Calculated properties

tetragonal CuMn6Ru2 [I4/mmm]; r²SCAN; largest atomic moment 3.72 μB; magnetisation 0.00 T; size of the spin polarisation at Fermi level 0.0 %; lead of parallel spins over the best other order -325 meV per magnetic atom